HSE12 run on Au6 Bi2 Ge1 in P-3m1 finished: calculated band gap = 0.00 eV
HSE run on ordered CdS0.2Te0.8 in C2/m finished: calculated band gap = 0.00 eV